Computed values

crystal	system	theory	excess potential energy over the defect-free crystal at t = 26.3 fs [eV]	excess potential energy over the defect-free crystal at t = 38.69 fs [eV]	excess potential energy over the defect-free crystal at t = 59.15 fs [eV]	excess potential energy over the defect-free crystal at t = 87.85 fs [eV]	excess potential energy over the defect-free crystal at t = 129.96 fs [eV]	excess potential energy over the defect-free crystal at t = 196.62 fs [eV]
silicon nitride	PKA on the N sublattice, β-Si3N4 structure, single trajectory of a PKA given 15.7 eV, initially on a threefold axis and coordinated by 3 Si, 182-atom supercell, T = 0 K, recoil direction [-0.17 -0.01 0.19 -1], 70° from the direction to a bonded neighbor, impact parameter 1.2 Å with the N atom 3.8 Å ahead	r²SCAN molecular dynamics	12.33	13.40	12.05	12.12	11.49	11.21